Calculated properties

Cu-for-Si substitution at the (211) twin boundary in C11b WSi2, substitutional at a Si site 3.4 Å from the GB plane, one solute per 0.85 nm² / r²SCAN (remark: not checked against measurements) / segregation energy from a substitutional site in bulk WSi2 (negative if bound) -0.04 eV